| Crystal | Symmetry | Theory | Remark | Result |
|---|---|---|---|---|
| CdZn3S2Se2 | Amm2 | OFR2 | - | hole mass (harmonic mean over directions) 0.337 m_e |
| ZrSi2O6 | P-31m | GGA-PBEsol | - | hole mass (harmonic mean over directions) 1.751 m_e; shear modulus (Hill average) 143.3 GPa; Young's modulus (Hill average) 362.6 GPa; elastic constant C11 484.1 GPa; elastic constant C12 168.7 GPa |
| Bi₃O₄Br | P4/mmm, No. 123 | r2SCAN+D4 | - | hole mass (harmonic mean over directions) 3.103 m_e |
| Ba2AgO2I | R-3m | r²SCAN | doubtful | hole mass (harmonic mean over directions) 2.797 m_e |
| K2PBr5 | C2 | r²SCAN | doubtful | hole mass (harmonic mean over directions) 1.681 m_e |
| MgMn3STe3 | C2 | GGA-PBEsol | doubtful | hole mass (harmonic mean over directions) 1.242 m_e |
| GaScInN₃ (gallium scandium indium nitride) | Imm2, No. 44 | r2SCAN+rVV10 | - | hole mass (harmonic mean over directions) 0.479 m_e |
| RbGaBrCl₂ | P1, No. 1 | r²SCAN | doubtful | hole mass (harmonic mean over directions) 2.322 m_e |
| MgHgBeS₃ (magnesium mercury beryllium sulfide) | Imm2, No. 44 | mTASK | - | hole mass (harmonic mean over directions) 0.682 m_e |
| Sr₂YNbO₆ (strontium yttrium niobium oxide) | C2/m, No. 12 | r²SCAN | doubtful | hole mass (harmonic mean over directions) 2.443 m_e |
| Ba₃HfZrTiO₉ | P3m1, No. 156 | MGGAC | doubtful | hole mass (harmonic mean over directions) 1.264 m_e |
| Mg₃Zn₃SiO₈ | C2/m, No. 12 | r²SCAN | doubtful | hole mass (harmonic mean over directions) 0.867 m_e |
| RbTlS₂ (rubidium thallium sulfide) | P6̄m2, No. 187 | PBEsol+D3(BJ) | - | hole mass (harmonic mean over directions) 1.137 m_e |
| Mg2Zn2Se3Te | Pm | GGA-PBEsol | - | hole mass (harmonic mean over directions) 0.290 m_e; shear modulus (Hill average) 18.13 GPa; Young's modulus (Hill average) 48.64 GPa; Poisson's ratio (Hill average) 0.341; longitudinal speed of sound in a polycrystal 4.139 km/s |
| CsRbLiGaH₆ | P3m1, No. 156 | r²SCAN | - | hole mass (harmonic mean over directions) 0.896 m_e |
| CaO₄Br₂ | Ccce, No. 68 | BLYP+D3(BJ) | - | hole mass (harmonic mean over directions) 2.818 m_e; shear modulus (Hill average) 23.72 GPa; Young's modulus (Hill average) 58.80 GPa; Poisson's ratio (Hill average) 0.239 |